First-principles data

| Crystal | Space group | System | Method | Remark | Result |
|---|---|---|---|---|---|
| RuNi | P3m1 | (11-20) surface, 3.9 Å film | HSE06 hybrid DFT | doubtful | work function 4.13 eV |
| V6RhCo | Pm-3 | Ir dopant on a Co site, 1 in 4 | DFT (PBEsol) | - | density of states within about 0.4 eV of the Fermi level 0.982 states/eV per atom |
| B-V2O5 | C2/c | Pt substituting for V, 25% Pt | r2SCAN meta-GGA | - | net spin moment of the cell 1 μB; largest spin moment on one atom 0.388 μB |
| LaBiO3 | P2_1/c | neutral La vacancy defect, 40-atom cell | DFT-LDA | - | net spin moment of the cell 1 μB; largest spin moment on one atom 0.213 μB |
| HfPtS3Se | Pm | 2D sheet, 1 layer | HSE06+D3 | - | cleavage energy 0.27 J/m2 |
| Zn4Ge4SiAs7 | P1 | middle pair | r²SCAN+D3(BJ)-ATM+SOC | doubtful: it includes the strain energy of another functional's geometry | interaction energy of the pair (negative for attraction) 0.038 eV |
| Rb2LiIrH6 | P-3m1 | - | revTPSS | - | mean electron mass 1.08 m_e |
| Nb4Pt5Sn5 | I-4 | neutral Sn vacancy defect (4-fold site), 28-atom cell, from the pure elements | r2SCAN meta-GGA | - | defect formation energy 4.63 eV |
| HgZn2SSe2 | I-4m2 | - | DFT-LDA | doubtful: the gap is so narrow that the bands may be inverted | hole mass (harmonic mean over directions) 0.073 m_e |
| CeNiB4 | I4/mmm | neutral Ni-on-B antisite (3-fold site), 24-atom cell, from the pure elements | WC | doubtful: it includes the strain energy of another functional's geometry | defect formation energy 1.55 eV |
| Y3Ni2CuAl3 | - | film, in (10-10) orientation,, about 12 Å thick (on the ordered crystal's own axes) | DFT (PBEsol) | - | density of states within about 0.2 eV of the Fermi level 0.803 states/eV per atom |
| LaMn2SiN | Cmcm | (100) facet, 5.7 Å film | DFT (PBEsol) | not the ground state | work function 3.67 eV |
| Ge2Bi2Se5 | P-3m1 | 2D sheet, 1 layer | DFT-LDA | doubtful: it includes the strain energy of another functional's geometry | energy of formation -0.27 eV/atom |
| Mn3Al10 | P6_3/mmc | Ni dopant on an Al site (12-fold site), 1 in 20 | r2SCAN meta-GGA | doubtful | substitution energy 0.04 eV |
| RhCo4 | I4/mmm | - | PET-OMat-S (machine-learned potential) | - | energy of formation 0.05 eV/atom |
| YHfSb | - | film, in (100) orientation,, about 8 Å thick (on the ordered crystal's own axes), with Lu for the outermost Y | DFT (PBEsol) | - | work function 3.91 eV |